Co3Ni4Cu3 (P3m1), Fe substituting for Co (next to 6 Co and 6 Ni), 11.1% Fe / DFT (PBEsol) / lattice constant a: 2.468 angstrom / lattice parameter c: 20.24 angstrom / average nearest-neighbor distance at the 12-coordinate dopant site: 2.454 angstrom / relative variation of the volume per atom: 0.166 %
body-centered cubic rubidium, sodium at a substitutional site, 1/32 substitution / MACE-MPA-0 (machine-learned potential) / energy of substitution: 0.2 eV